amorphous SiO2 surface with an OH density of 4.1 nm⁻², MoCl5 adsorbed on a full inhibitor layer of butyl(dimethylamino)dimethylsilane (bound by SiMe2(nBu)(NMe2) + H* → SiC6H15* + C2H7N; 2.1 per nm²), less one molecule per cell,, 1.45 nm² cell / transition-state theory on rev-vdW-DF2//r2SCAN+rVV10 (remark: not checked against measurements; one patch of a glass that a learned potential made; the slab has a lower form; with estimated vibrations) / Arrhenius activation energy of molecular desorption (400 °C) 0.48 eV / log10 of the rate constant of molecular desorption in s⁻¹ (250 °C) 11.9 / log10 of the rate constant of molecular desorption in s⁻¹ (400 °C) 13.0
amorphous Al2O3 surface with an OH density of 7.2 nm⁻², bis(ethylcyclopentadienyl)ruthenium adsorbed on a full inhibitor layer of (dimethylamino)trimethylsilane (bound by SiMe3(NMe2) + H* → SiC3H9* + C2H7N; 2.7 per nm²), 1.11 nm² cell / transition-state theory on rev-vdW-DF2//r2SCAN+rVV10 (remark: not checked against measurements; one patch of a glass that a learned potential made; the slab has a lower form; with estimated vibrations) / Arrhenius activation energy of molecular desorption (250 °C) 0.60 eV / log10 of the rate constant of molecular desorption in s⁻¹ (150 °C) 11.1 / log10 of the rate constant of molecular desorption in s⁻¹ (250 °C) 12.5
bare Cu(111), RuO4 adsorbed on a full inhibitor layer of ethanethiol (bound by EtSH → C2H5S* + ½ H2; 6.1 per nm²), 1.48 nm² cell / transition-state theory on optB88-vdW//r2SCAN+rVV10 (remark: not checked against measurements; each molecule is taken to wait as the bound ion; the adsorbed precursor is ionized, so this holds only at about one per cell; with estimated vibrations) / Arrhenius activation energy of molecular desorption (250 °C) 0.89 eV / log10 of the rate constant of molecular desorption in s⁻¹ (150 °C) 4.8 / log10 of the rate constant of molecular desorption in s⁻¹ (250 °C) 6.9 / log10 of the rate constant of molecular desorption in s⁻¹ (350 °C) 8.2
clean W(110), MoCl5 adsorbed on a full inhibitor layer of ethanol (bound by EtOH → C2H5O* + ½ H2; 6.7 per nm²), 1.48 nm² cell / transition-state theory on r2SCAN+rVV10 (remark: not checked against measurements; each molecule is taken to wait as the bound ion; the adsorbed precursor is ionized, so this holds only at about one per cell; with estimated vibrations) / Arrhenius activation energy of molecular desorption (400 °C) 2.00 eV / log10 of the prefactor of molecular desorption in s⁻¹ (400 °C) 16.8 / log10 of the rate constant of molecular desorption in s⁻¹ (250 °C) -2.5 / log10 of the rate constant of molecular desorption in s⁻¹ (400 °C) 1.9 / log10 of the rate constant of molecular desorption in s⁻¹ (550 °C) 4.6
TiN(111) ending in a complete oxygen layer at the would-be nitrogen sites, with every third O atom bonded to H, acetylacetone (enol) adsorbed, 0.93 nm² cell / transition-state theory on rev-vdW-DF2//r2SCAN+rVV10 (remark: not checked against measurements) / Arrhenius activation energy of molecular desorption (250 °C) 0.86 eV / log10 of the rate constant of molecular desorption in s⁻¹ (150 °C) 7.8 / log10 of the rate constant of molecular desorption in s⁻¹ (250 °C) 9.8 / log10 of the rate constant of molecular desorption in s⁻¹ (350 °C) 11.1 / log10 of the rate constant of molecular desorption in s⁻¹ (450 °C) 12.1
clean Ru(0001), RuO4 adsorbed on a full inhibitor layer of bis(dimethylamino)dimethylsilane (bound by SiMe2(NMe2)2 → SiC6H17N2* + ½ H2; 1.9 per nm²), less one molecule per cell,, 1.57 nm² cell / transition-state theory on rev-vdW-DF2//r2SCAN+rVV10 (remark: not checked against measurements; with estimated vibrations) / Arrhenius activation energy of molecular desorption (250 °C) 4.30 eV / log10 of the rate constant of molecular desorption in s⁻¹ (150 °C) -33.6 / log10 of the rate constant of molecular desorption in s⁻¹ (250 °C) -23.7 / log10 of the rate constant of molecular desorption in s⁻¹ (350 °C) -17.1
amorphous Si3N4 surface with 4.3 NH2 nm⁻² and 4.3 NH nm⁻², HfCl4 adsorbed on a full inhibitor layer of HCOOH (bound by HCOOH + NH2* → CHO2* + NH3; 4.3 per nm²), less one molecule per cell,, 1.16 nm² cell / transition-state theory on rev-vdW-DF2//r2SCAN+rVV10 (remark: not checked against measurements; one patch of a glass that a learned potential made; the slab has a lower form; with estimated vibrations) / Arrhenius activation energy of molecular desorption (250 °C) 1.32 eV / log10 of the rate constant of molecular desorption in s⁻¹ (150 °C) 2.2 / log10 of the rate constant of molecular desorption in s⁻¹ (250 °C) 5.2 / log10 of the rate constant of molecular desorption in s⁻¹ (350 °C) 7.2
amorphous HfO2 surface with an OH density of 6.7 nm⁻², MoO2Cl2 adsorbed on a full inhibitor layer of acetic acid (bound by AcOH + OH* → C2H3O2* + H2O; 6.7 per nm²), 1.19 nm² cell / transition-state theory on rev-vdW-DF2//r2SCAN+rVV10 (remark: not checked against measurements; one patch of a glass that a learned potential made; with estimated vibrations) / Arrhenius activation energy of molecular desorption (400 °C) 0.86 eV / log10 of the rate constant of molecular desorption in s⁻¹ (250 °C) 9.6 / log10 of the rate constant of molecular desorption in s⁻¹ (400 °C) 11.5 / log10 of the rate constant of molecular desorption in s⁻¹ (550 °C) 12.6
clean Mo(110), bis(acetylacetonato)dioxomolybdenum adsorbed on a full inhibitor layer of aniline (bound by aniline → C6H6N* + ½ H2; 2.6 per nm²), 1.54 nm² cell / transition-state theory on optB88-vdW//r2SCAN+rVV10 (remark: not checked against measurements; with estimated vibrations) / Arrhenius activation energy of molecular desorption (250 °C) 1.23 eV / log10 of the rate constant of molecular desorption in s⁻¹ (150 °C) 3.9 / log10 of the rate constant of molecular desorption in s⁻¹ (250 °C) 6.8 / log10 of the rate constant of molecular desorption in s⁻¹ (350 °C) 8.6